Calculations on tetragonal Nb2Pd9Cu in No. 123 with r²SCAN yield an incompressibility of 196 GPa.
Calculations on Sc2CoCuC in P4/mmm with r²SCAN yield an incompressibility of 127 GPa.
Calculations on tetragonal CeOs4B4 in No. 86 with r²SCAN yield an incompressibility of 272 GPa.
With r²SCAN, we obtain for hexagonal Sc3Pt3CuGe2 in No. 189 an incompressibility of 155 GPa.
With r²SCAN, we obtain for triclinic MgSb2O2(PO4)2 in No. 1 an incompressibility of 54 GPa.
Calculations on tetragonal La2IrPd3Si4 in No. 115 with r²SCAN yield an incompressibility of 134 GPa.
With r²SCAN, we obtain for tetragonal Ca2BeSi2O7 in No. 113 an incompressibility of 118 GPa.
Calculations on monoclinic AgSeS in No. 10 with r²SCAN yield an incompressibility of 58 GPa.
Calculations on pyrite-type CdS2 with r²SCAN yield an incompressibility of 67 GPa.
Calculations on Hf6VSb2 in P-62m with r²SCAN yield an incompressibility of 119 GPa.
With r²SCAN, we obtain for K4ZnO3 in P-1 an incompressibility of 30 GPa.
With r²SCAN, we obtain for orthorhombic RbB3O5 in No. 19 an incompressibility of 28 GPa.